## benzotriazole adsorbed on Si0.5Ge0.5(100)-(2×1), with one H on each dimer atom, coverage 0.82 per nm², intact
r2SCAN+rVV10 results
remark: one random arrangement of the alloy
d_min(H_ads···H_surf), nonbonded: 2.18 Å

## reactant complex of the gas-phase abstraction Ir(MeCp)(cod) + OH → Ir(cyclo[CH2CH2CHCHCH2CHCHCH])(MeCp) + H2O, doublet; cod: 1,5-cyclooctadiene
ωB97M-V//ωB97X-D3(BJ) results
remark: not checked against measurements
relative enthalpy at 298 K (vs. separated reactants): -56.8 kJ/mol

## crystalline InGaZnO₄ (R3m) at a substitutional Nb doping level of 1.4×10²¹/cm³ (Ga-site fraction 11.1%), periodically doped crystal, Ga and Zn segregated by layer, neutral dopants in a C_s configuration, cell held at the pristine r2SCAN size and shape, no spin-orbit interaction
LAK on r2SCAN geometries results
remark: not checked against measurements; another form is close in energy, and other methods may prefer it
VBM shift upon doping, with host-core alignment: -0.060 eV
Bloch character retained by the valence band edge: 96 %
atom-projected weight of Nb at the valence band edge E_V: 0.3 %
valence-band-edge spin splitting ΔE_v (minority − majority): 0.009 eV
conduction-band shift ΔE_c relative to the undoped crystal, aligned at the host cores: 0.066 eV
CBM spectral weight: 96 %

## ZrO₂:Ga (Pca2₁, 6.25% cation-site substitution, 1.56% of O sites vacant for charge balance), one Zr₃₀Ga₂O₆₃ quasi-random supercell as a single-domain (001) film, equibiaxial strain of -1%, Voigt axes set with 1 on the long axis and 3 on the polarization vector counted from the fluorite structure
DFT (LDA) results
remark: not checked against measurements
elastic constant C44: 70 GPa
elastic constant C55: 69 GPa
elastic constant C66: 113 GPa

## RuCp2 adsorbed on Ru(10-11)
detailed balance with unit sticking on r2SCAN+rVV10//rev-vdW-DF2 results
remark: the same calculation in rev-vdW-DF2 missed its lab check on binding energies
log10 of the thermal desorption rate constant k_des in s⁻¹ at 200 °C: -1.2
log10 of the thermal desorption rate constant k_des in s⁻¹ at 300 °C: 1.9
log10 of the thermal desorption rate constant k_des in s⁻¹ at 400 °C: 3.9

## AlN(101̄0) with NH₂ and H coadsorbed one per site on all first-layer Al and N atoms respectively, band of the C-H stretch of CH3 bonded to N (the 2nd highest in wavenumber of 3 such; 2 modes per cell) at the reacting site after the step N-H* + Hf(NEtMe)4 → N-Hf(NEtMe)3* + HNEtMe, supercell cross-section 0.9 nm²
r2SCAN+rVV10 results
remark: noisy force constants; the product may have lower forms
harmonic wavenumber of the lowest mode in the band: 2954 cm⁻¹
harmonic vibrational frequency of the band's highest mode: 2970 cm⁻¹

## α-cristobalite SiO2(101) with 4.9 single silanols per nm², reaction O-H* + Si(nPr)(OMe)3 → O-Si(nPr)(OMe)2* + MeOH (first ligand exchange), 1.63 nm² cell
r2SCAN+rVV10 results
remark: not checked against measurements
E_ads of the unreacted molecule (negative = bound): -1.08 eV
overall reaction energy, from separated reactants to separated products: -0.79 eV
energy change from the separated reactants to the separated products, at the energetically preferred site found: -0.96 eV
reaction energy ΔE, separated reactants → adsorbed products (before desorption): -1.21 eV
energy of desorption of the gaseous product: 0.42 eV

## HOCl + Ge(OH)₂(SiH₃)₂ → HCl + Ge(OH)₂(SiH₃)(OSiH₃) (in water), 1 mol dm⁻³ in pure water, undissociated forms, no explicit solvent
r2SCAN-D4/SMD//B3LYP-D4 results
remark: checked against only a few measurements
G(products) − G(reactants) at 25 °C: -367.1 kJ/mol

## amorphous 2:1:1 indium-gallium-zinc oxide, O atom (bonded to 3 In and 1 Ga; 2.75 Å from the defect) at an O vacancy (charge 0; the missing O was bonded to 2 In, 1 Ga and 1 Zn; nearest metals Ga at 1.7 Å, In at 2.0 Å, In at 2.2 Å, Zn at 2.2 Å and Zn at 3.1 Å)
LAK on r2SCAN geometries results
remark: such values missed their lab check; a learned potential made the glass; it may ionize in a larger cell
¹⁷O quadrupolar coupling constant C_Q: -2.00 MHz

## α-alumina in R3̄c, no. 167, oxygen-site chlorine neighboring a hydrogen interstitial defect (Cl(O)–Hᵢ), charge +1, spin 1/2, about C1 symmetry, nucleus: O with 4 Al at 1.86 to 2.00 Å and 1 H at 2.04 Å, 2.04 Å from the atom with the most spin, mean of 2 alike
DD-PBE0 on HSE06 geometries results
remark: this charge is never the stable one
¹⁷O isotropic hyperfine coupling constant: -42.5 MHz
¹⁷O dipolar hyperfine coupling T (A∥ = a_iso + 2T): -10.2 MHz
¹⁷O nuclear quadrupole coupling e²Qq/h: 2.21 MHz
atomic spin population (Voronoi partitioning): 0.056 electrons

## reduced-density amorphous InGaZnO₄ (ρ = 4.75 g cm⁻³), O atom (neighbours Ga at 1.85 Å (which has 4 O), Zn at 1.90 Å (4 O), Zn at 1.94 Å (4 O); 2.35 Å from the defect) at interstitial H (charge 0; as H on metal; nearest metals Zn at 1.8 Å, Zn at 1.8 Å, In at 2.7 Å, Ga at 2.9 Å and In at 3.1 Å)
DFT-r2SCAN results
remark: a learned potential made the glass; the structure isn't a minimum in HSE06; this form is never the stable one in HSE06
isotropic ¹⁷O hyperfine constant a_iso: -48.7 MHz
¹⁷O HFC tensor principal value of least magnitude: -28.7 MHz
principal value of A(¹⁷O) with the second-largest magnitude: -29.1 MHz
largest-magnitude principal component of the oxygen-17 hyperfine interaction: -88.4 MHz

## NiCl₂(101̄4) slab, reaction Ni* + 2 Cl* + 2 C2H6(g) → Ni vacancy + Ni(C2H5)2(g) + 2 HCl(g) at a top Ni atom (originally bonded to 5 Cl), 1.44 nm^2 surface supercell
ωB97M-V//r2SCAN+rVV10 results
remark: r2SCAN+rVV10 missed its lab check on which materials etch
overall reaction energy, normalised to the number of atoms removed: 6.85 eV